First-principles data

r2SCAN gives the platinum chromium oxide PtCrO2 (space group R-3m) a mean spins with what they induce (Cr) of 2.88 μB.
r2SCAN gives the iron tin iridium oxide FeSnIrO6 (space group P-31c) a mean spins with what they induce (Fe) of 2.99 μB.
r2SCAN predicts that the barium iron nitride BaFeN2 (space group Cmce) has a mean spins with what they induce (Fe) of 2.12 μB.
r2SCAN+U predicts that B2EuSe4 (space group I422) has a mean spins with what they induce (Eu) of 6.99 μB.
r2SCAN+U predicts that the francium barium chromium fluoride FrBa2Cr2F11 (space group I4/mmm) has a mean spins with what they induce (Cr) of 3 μB.
r2SCAN+U predicts that CuGe2Nd2O8 (space group Cm) has a mean spins with what they induce (Cu) of 1 μB.
r2SCAN predicts that the mercury manganese sulfide HgMnS2 (space group R-3m) has a mean spins with what they induce (Mn) of 3 μB.
r2SCAN gives the thallium manganese vanadium sulfide TlMnVS3 (space group Cmcm) a mean spins with what they induce (Mn) of 4.39 μB and a mean spins with what they induce (V) of 1.93 μB.
r2SCAN+U gives MoO11P3Pb2 (space group P2_1/c) a mean spins with what they induce (Mo) of 3 μB.
r2SCAN+U predicts that Cs2VO(P2O7) (space group Pnma) has a mean spins with what they induce (V) of 1 μB.
r2SCAN+U predicts that the thallium manganese scandium fluoride TlMnScF6 (space group P312) has a mean spins with what they induce (Mn) of 5 μB.
r2SCAN+U predicts that CaEuH2I2 (space group P4mm) has a mean spins with what they induce (Eu) of 6.98 μB.
r2SCAN+U+rVV10 predicts that the thallium copper cobalt oxide Tl2CuCoO4 (space group Fddd) has a mean spins with what they induce (Co) of 2 μB.
r2SCAN predicts that V2CoB2 (space group P4/mbm) has a mean spins with what they induce (V) of 0.49 μB and a mean spins with what they induce (Co) of 1.41 μB.
r2SCAN gives O8P2PbTc (space group C2/m) a mean spins with what they induce (Tc) of 3 μB.
r2SCAN+U predicts that Eu2H2O3 (space group P-3m1) has a mean spins with what they induce (Eu) of 6.99 μB.
r2SCAN+rVV10 predicts that VSbS3 (space group Pnma) has a mean spins with what they induce (V) of 2 μB.
r2SCAN+U predicts that double perovskite CoLa2O6Ti has a mean spins with what they induce (Co) of 3 μB.
r2SCAN gives TaMoCo4 (space group F-43m) a mean spins with what they induce (Co) of 1.89 μB.
r2SCAN predicts that Ti6PdPt (space group Pm-3) has a mean spins with what they induce (Ti) of 0.55 μB.
r2SCAN+U gives EuAgAs (space group P63/mmc) a mean spins with what they induce (Eu) of 6.99 μB.
r2SCAN+U gives MnTiGeO6 (space group P42nm) a mean spins with what they induce (Mn) of 3 μB.
r2SCAN+U gives EuMn2Sb2 (space group P-3m1) a mean spins with what they induce (Eu) of 7.03 μB and a mean spins with what they induce (Mn) of 4.67 μB.
r2SCAN predicts that the scandium chromium silicide ScCrSi (space group Pnma) has a mean spins with what they induce (Cr) of 3.46 μB.
r2SCAN gives Sr2PdRhO6 (space group C2/m) a mean spins with what they induce (Rh) of 1 μB.
r2SCAN gives the barium yttrium manganese sulfide BaY2MnS5 (space group I4/mcm) a mean spins with what they induce (Mn) of 4.96 μB.
r2SCAN+U predicts that the lithium europium niobium nitride Li3Eu2NbN4 (space group C2/c) has a mean spins with what they induce (Eu) of 6.99 μB.
r2SCAN gives VMnSi (space group P-62m) a mean spins with what they induce (V) of 0.44 μB and a mean spins with what they induce (Mn) of 2.5 μB.
r2SCAN gives double perovskite O6ReSr2Y a mean spins with what they induce (Re) of 2 μB.
r2SCAN gives NaCu(CO3)2 (space group R-3) a mean spins with what they induce (Cu) of 2 μB.
r2SCAN predicts that the magnesium cobalt germanide Mg2Co2Ge (space group P4/mbm) (remark: With all its spins parallel, the crystal lies 50 meV per spin above this order in r2SCAN, which is far more than in the model. So its spins don't follow the model, and none of these values can be relied on) has a mean spins with what they induce (Co) of 1.22 μB.
r2SCAN+rVV10 gives GeRbTe3V (space group P2_1/m) a mean spins with what they induce (V) of 2 μB.